GGA-PBE run on AgGaMnNi in P4mm finished: electronic density of states near the Fermi level (within about 0.2 eV) = 0.610 states/eV per atom, mean Fermi velocity ⟨v_F⟩ = 3.645 10⁵ m/s, spin polarisation in the vicinity of the Fermi level = -31.03 %, maximum spin magnetic moment on a single atom = 3.307 μB
r²SCAN run on B2 MoW finished: electronic density of states near the Fermi level (within about 0.2 eV) = 0.479 states/eV per atom, mean Fermi velocity ⟨v_F⟩ = 6.603 10⁵ m/s
GGA-PBE run on SnBi, (001) film, about 10 Å thick, with Zn for the outermost Sn (remark: doubtful) finished: electronic density of states near the Fermi level (within about 0.2 eV) = 0.561 states/eV per atom
GGA-PBE run on NbS6W2 in Cm, two-dimensional structure, N = 2 layers finished: electronic density of states near the Fermi level (within about 0.2 eV) = 0.390 states/eV per atom